Within r2SCAN meta-GGA, BaInI3 (Pnma) is found to have a volume of 44.7 Å3/atom.

a (0 0 1)-oriented IrNiGe₂ surface (P2₁/m) (treated as non-magnetic) was studied in r2SCAN+rVV10, where its surface energy equals 1.94 J m-2.

Within HSE06, as a correction to r2SCAN+rVV10, a (0 1 0)-oriented PbS surface (Cmcm) is found to have a HSE06 ionization potential of 4.45 eV and an E_vac − E_CBM (HSE06, most stable face) of 2.93 eV. As measured, PbS (Fm-3m) has an ionisation energy of 5 eV (photoemission threshold) and an electron affinity of 4.6 eV (300 K).

Ir₂Ba₇O₁₃ (P1) was studied in r2SCAN meta-GGA, where its net spin moment equals 0.00 Bohr magnetons per atom.

Within r2SCAN meta-GGA, ordered CaTe₀.₂S₀.₈ (R3̄m) is found to have a volume of 24.8 Å3/atom.

C₃H₃O₃N₃ (C2/c) was studied in r2SCAN+rVV10, where its ρ_calc equals 1.88 g cm⁻³, its formation energy with respect to competing phases equals -12 meV/atom and its cohesion energy equals 5.13 eV per atom.

TaSnBaLiO₆ (R3) was studied in r2SCAN meta-GGA, where its volume equals 13.1 Å3/atom.

Within r2SCAN+rVV10, BaRb₂O₂ (P3̄m1) is found to have a net spin moment of 0.00 Bohr magnetons per atom.

Ge2Si (I4/mmm) was studied in r2SCAN meta-GGA, where its volume equals 23.1 Å3/atom.

Cu₄BiAg₂O₈ (P2/c) was studied in r2SCAN meta-GGA, where its ρ_calc equals 7.05 g cm⁻³, its formation energy with respect to competing phases equals 75 meV/atom, its cohesion energy equals 3.72 eV per atom and its D(EF) equals 0.20 per eV per atom.

InTh₂Sb (R3̄m) was studied in r2SCAN+rVV10, where its formation enthalpy equals -0.62 eV per atom.

two-layer pseudowollastonite (CaSiO₃) was studied in r2SCAN meta-GGA, where its formation enthalpy equals -3.26 eV per atom. Experimentally, it has a formation enthalpy of -377.4 kcal/mol (α (pseudowollastonite), 298 K).